Computed values

r2SCAN+rVV10 predicts that Al3S6Y (C2/c) has a calculated smallest valence-to-conduction band separation at the same k-point of 2.97 eV.